DFT results

crystal	case	functional	remark	result
amorphous InGaZnO4	O atom (bonded to 2 In, 1 Ga and 1 Zn; 3.29 Å from the defect) at an O vacancy (charge +2; the missing O was bonded to 1 Ga and 3 Zn; nearest metals Zn at 2.1 Å, Zn at 2.6 Å, Zn at 2.7 Å, Ga at 2.9 Å and In at 3.5 Å)	LAK on r2SCAN geometries	such values missed their lab check; a learned potential made the glass	electric quadrupole coupling constant C_Q of the O-17 nucleus 2.37 MHz
α-quartz silica	point defect Au_i	DD-RSH-CAM	a lower state may be missing; spin-orbit coupling matters here, and is left out; less sure for a partly filled d or f shell; the carriers may be the host's own; a charge may not be stable; the host's gap may be too wide; this method missed its lab check	(+3/+2) thermodynamic transition level above the valence band edge 0.32 eV; (+3/+2) thermodynamic transition level below the conduction band edge 10.60 eV; (+2/+1) thermodynamic transition level above the valence band edge 2.53 eV; (+2/+1) thermodynamic transition level below the conduction band edge 8.40 eV